DFT results

DFT-PBEsol run on RuWO₅ (space group Amm2, No. 38) finished: volume = 12.8 Å³/atom
DFT-r2SCAN run on ZrTaVSi₆ (space group P2, No. 3) finished: formation energy = -0.43 eV/atom
HISS run on InB₃Sb₂As₂ (space group Amm2, No. 38) finished: volume = 19.1 Å³/atom
DFT-r2SCAN run on V₃Al₄ (space group Immm, No. 71) finished: formation energy = -0.16 eV/atom